| Compound | Space group | Method | Remark | Energy of mixing from WNi4 and WPt4 in the I4/m structure [meV/atom] |
|---|---|---|---|---|
| WNi3Pt | Cm | SCAN | doubtful: it includes the strain energy of another functional's geometry | -70.05 |